Task: estimate the harmonic transition-state theory on RPBE//rev-vdW-DF2 result for the reaction NH3* → NH2* + H* on Mo(110) precovered with 10.7 O per nm² (1.12 nm² cell) (remark: the layer rearranges into a lower form than its reference; the layer has a lower arrangement that the search missed; the barrier may be too high, as the path starts above the reactants' lowest state).
Answer: log10(k_rev/s⁻¹) at 300 °C, per site at unit coverages 0.6